Simulation summary

PBEsol predicts that trigonal Si6GeSn5 [#156] has a frequency of the lowest Γ-point optical mode (negative values denote imaginary frequencies) of 32.37 cm-1. PBEsol predicts that a sheet of GeSe (+1% uniaxial strain in its plane, at right angles to a shortest lattice vector) has a CBM depth below vacuum of 3.47 eV. rev-vdW-DF2 predicts that orthorhombic AlB2N3 [#42] has a formation energy of -1.15 eV/atom. GW (G₀W₀@PBE) predicts that trigonal Zn2SnMgO4 [#156] has a calculated direct band gap of 1.163 eV.